formula  space group  system  method  remark  ΔE_f [eV]
YInI6  -  neutral I vacancy in a sheet, 32-atom cell, from the pure elements  SevenNet-l3i5 (machine-learned potential)  -  1.1
K2NbCl6  P4/mnc  neutral Cl vacancy (1-fold site), 36-atom cell, from the pure elements  r2SCAN  -  3.2
YCuSi  P4/nmm  neutral Si vacancy, 24-atom cell, from the pure elements  r2SCAN+SOC  -  3.0
HgGeTe  P3m1  neutral Hg vacancy, 27-atom cell, from the pure elements  PBEsol  -  0.3
Cu9Zn2Ge  P4/mmm  neutral missing Cu atom (VCu) (site 3 of 4), 48 atoms per supercell, pure elements as reference  r2SCAN+D3(BJ)-ATM  -  1.2
CaSc2Cu9  C2/m  neutral Cu-on-Sc antisite, 36-atom cell, from the pure elements  LDA  doubtful: it includes the strain energy of another functional's geometry  1.2
InAl2BAs4  R3m  neutral B vacancy, 32-atom cell, from the pure elements  r2SCAN  -  -0.5
Cd2SnBr6  C2/m  neutral missing Sn atom (VSn), 36 atoms per supercell, pure elements as reference  rVV10  -  2.5
Hf2Sn3S10  P-3m1  neutral S vacancy (site 4 of 5), 45-atom cell, from the pure elements  HSE06+D3(BJ)  doubtful: it includes the strain energy of another functional's geometry  2.1
Ba2TaAs3  Cmcm  neutral interstitial Cu (Cu_i), 24 atoms per supercell, pure elements as reference  PBEsol  -  1.1
Ni6InSb  P-6m2  neutral Ni vacancy (site 1 of 2), 24-atom cell, from the pure elements  HSE06  doubtful: it includes the strain energy of another functional's geometry  0.8
Ti2Al  P63/mmc  neutral missing Ti atom (VTi) (11-fold site), Al-rich environment, 36 atoms per supercell  HSE06  doubtful: it includes the strain energy of another functional's geometry  1.5
xenotime-type ScAsO4  -  neutral missing O atom (VO), 36 atoms per supercell, pure elements as reference  PBEsol  -  2.3
CuGeF6  P-1  neutral missing Cu atom (VCu), 32 atoms per supercell, pure elements as reference  SevenNet-l3i5 (machine-learned potential)  -  4.6
Zr5Sb3Se  P63/mcm  neutral missing Sb atom (VSb), 36 atoms per supercell, pure elements as reference  OFR2  doubtful: it includes the strain energy of another functional's geometry  3.2
CrAu3  I4/mmm  neutral missing Au atom (VAu) (site 2 of 2), Au-rich environment, 32 atoms per supercell  HSE06  doubtful: it includes the strain energy of another functional's geometry  0.9
In4P3Sb  R3m  neutral P-on-Sb antisite, 32-atom cell, from the pure elements  r2SCAN+D3(BJ)  -  -0.6
MgZnSn3O8  Cm  neutral Zn-on-Sn antisite (site 2 of 2), 26-atom cell, from the pure elements  HSE06  doubtful: it includes the strain energy of another functional's geometry  5.2
BeGePAs  I212121  neutral Be-on-As antisite, 64-atom cell, from the pure elements  r2SCAN  -  3.0
AcOH  R-3m  neutral Ac self-interstitial (Ac_i), 24 atoms per supercell, pure elements as reference  PBEsol  -  4.6
Au5Sn2Sb2  C2/m  neutral Sn antisite on the Sb site (SnSb), 27 atoms per supercell, pure elements as reference  r2SCAN+SOC  doubtful: it includes the strain energy of another functional's geometry  -0.3
Ca3Pt7Al2  C2/m  neutral Pt-on-Ca antisite (20-fold site), 36-atom cell, from the pure elements  PBEsol  -  2.5
In3GaAl4As8  Pm  neutral missing As atom (VAs) (site 8 of 8), 32 atoms per supercell, pure elements as reference  SCAN  doubtful: it includes the strain energy of another functional's geometry  3.1
ordered Ga0.25Al0.75N  I-42m  neutral interstitial H (H_i), 40 atoms per supercell, pure elements as reference  r2SCAN  -  3.6
CdO  P63mc  neutral missing Cd atom (VCd) (site 1 of 2), O-rich environment, 32 atoms per supercell  r2SCAN  -  3.2
Sc2Hf2N3  P-1  neutral missing Hf atom (VHf), 28 atoms per supercell, pure elements as reference  r2SCAN+D3(BJ)  -  3.7
Sc3Ni8In  R3m  neutral Ni antisite on the Sc site (NiSc) (next to 12 Ni and 4 Sc), 36 atoms per supercell, pure elements as reference  r2SCAN+rVV10  doubtful: it includes the strain energy of another functional's geometry  1.3
La2PdZn4Ga3  P-4m2  neutral Zn self-interstitial (Zn_i), 30 atoms per supercell, pure elements as reference  r2SCAN  -  1.1
Pd5Al2  P-1  neutral missing Pd atom (VPd) (13-fold site), Al-rich environment, 28 atoms per supercell  PBEsol  -  0.8
Bi2STeI2  -  neutral missing Bi atom (VBi) (next to 3 I, 2 S and 1 Te) in a sheet, 36 atoms per supercell, pure elements as reference  r2SCAN  -  2.3
Ga2SSe2  I41md  neutral Se vacancy, 30-atom cell, from the pure elements  PBEsol  -  1.9
In2STe2  Cm  neutral missing In atom (VIn), 35 atoms per supercell, pure elements as reference  r2SCAN+D4  doubtful: it includes the strain energy of another functional's geometry  3.3